Simulation summary

Ni2Nb (Fd-3m) / HSEsol / density of states within about 0.4 eV of the Fermi level: 1.117 states/eV per atom
InAg4Au (P3m1), (11-20) surface plane, 8.9 Å thin film / HSE06 (remark: doubtful) / density of states within about 0.2 eV of the Fermi level: 0.315 states/eV per atom
Sc3SiSe (P21/m), (100) surface plane, 14.9 Å thin film / PET-MAD-S 1.6 (machine-learned potential) / surface energy: 0.93 J/m2
Cs2GeBr6 (Fm-3m), (110) surface plane, 15.1 Å thin film / PET-OMat-S (machine-learned potential) / surface energy: 0.06 J/m2
Ag3Mg, (0001)-oriented film, slab thickness of about 7 Å / BLYP (remark: doubtful) / work function: 3.80 eV
strontium hafnate (SrHfO3) (R-3), neutral lithium interstitial, 30-atom host supercell, chemical potentials taken from the elemental phases / r²SCAN / formation energy: 1.01 eV
wurtzite indium bismuthide, (11-20) surface plane, 7.1 Å thin film / HSE06 / ionization potential: 4.78 eV
aluminum antimonide (AlSb) (P42/mnm), (100) surface plane, 15.0 Å thin film / HSE06 / ionization potential: 5.47 eV [observed: AlSb (phase not stated): ionisation energy 5.22 eV (photothreshold)]
Fe3Ti2Sb2 (R3m), arsenic-on-antimony substitution (13-fold site), on 1 of 8 sublattice sites / PBEsol / substitution energy: -0.47 eV
Ba2P (Fd-3m), (110) surface, 11.6 Å film / HSE06 (remark: doubtful: it includes the strain energy of another functional's geometry) / surface energy: 0.48 J/m2
hexagonal GaTe (P63/mmc), Sn substituting for Te, 1 in 16 / r²SCAN+rVV10 (remark: doubtful: it includes the strain energy of another functional's geometry) / substitution energy: 2.06 eV
Al3Mn (I4/mmm), gallium-on-aluminum substitution (site 1 of 2), on 1 of 27 sublattice sites / PBEsol / lattice constant a: 3.746 Å / lattice constant c: 7.839 Å / mean distance from the doped site to its 12 nearest neighbours: 2.692 Å / change in volume per atom: -0.055 %